First-principles data

At the HLE17 level, PbGaF5 (C2/c) shows a conduction-band effective mass of 0.65 m_0.
According to vdW-DF3-opt2, tetragonal CsKNa₂Se₂ (No. 99) has a conduction-band effective mass of 0.24 m_0.
At the HSE06+D3(BJ) level, hexagonal Ta₃TeI₇ (No. 186) shows a conduction-band effective mass of 0.97 m_0.
According to GGA-PBEsol, monoclinic CaCuAuSiSe₄ (No. 5) (remark: doubtful: the gap is so narrow that the bands may be inverted) has a conduction-band effective mass of 0.23 m_0.
At the rev-vdW-DF2 level, Al2Te2BrI (P1) shows a conduction-band effective mass of 0.38 m_0.
According to DFT-LDA, hexagonal LiBa₂CuP₂ (No. 187) (remark: doubtful: the gap is so narrow that the bands may be inverted) has a conduction-band effective mass of 0.49 m_0.
According to HSE06+D3(BJ), rhombohedral ScHI₂ (No. 160) (remark: doubtful) has a conduction-band effective mass of 0.84 m_0.
At the r²SCAN level, monoclinic WSe₃O₁₂ (No. 5) shows a conduction-band effective mass of 0.26 m_0.
At the AM05 level, rhombohedral NiPtO₃ (No. 148) (remark: not the ground state; doubtful: the gap is so narrow that the bands may be inverted) shows a conduction-band effective mass of 2.37 m_0.
At the mBEEF level, monoclinic NaAuI₃ (No. 12) shows a conduction-band effective mass of 0.37 m_0.
According to DFT-LDA, AlBSb2 (I-42d) (remark: doubtful: the gap is so narrow that the bands may be inverted) has a conduction-band effective mass of 0.25 m_0.
At the MS1 level, monoclinic BiNbO₄ (bismuth niobate) (No. 15) shows a conduction-band effective mass of 1.15 m_0.
At the GGA-PBEsol level, GaSiO3 (P-31m) shows a conduction-band effective mass of 0.39 m_0.
At the HSE level, CsRbAuCl (R3m) shows a conduction-band effective mass of 0.44 m_0.
At the rev-vdW-DF2 level, a two-dimensional structure of gamma-H₄NBr (2 ML) shows a conduction-band effective mass of 0.44 m_0.
At the HSE12 level, SrO3 (Aea2) shows a conduction-band effective mass of 1.03 m_0.